Computed values

crystal & symmetry & functional & remark & result & experiment \\
\hline
LiBe3AlC2H2 & P6_3mc & the RPA on formation and cohesion (on r2SCAN's orbitals) & - & ΔE_f^RPA -0.29 eV/atom; atomisation energy per atom within the random phase approximation (RPA) 3.97 eV/atom & - \\
SrPdIn4 & Cmcm & the RPA on formation and cohesion (on r2SCAN's orbitals) & from fcc In & ΔE_f^RPA -0.50 eV/atom & - \\
ScHfPt6 & R-3m & the RPA on formation and cohesion (on r2SCAN's orbitals) & - & ΔE_f^RPA -1.10 eV/atom; atomisation energy per atom within the random phase approximation (RPA) 6.57 eV/atom & - \\
caesium cyanide (CsCN) & R3m & the RPA on formation and cohesion (on r2SCAN's orbitals) & - & ΔE_f^RPA -0.46 eV/atom & CsCN (Pm-3m): formation enthalpy -121 kJ/mol (298.15 K) \\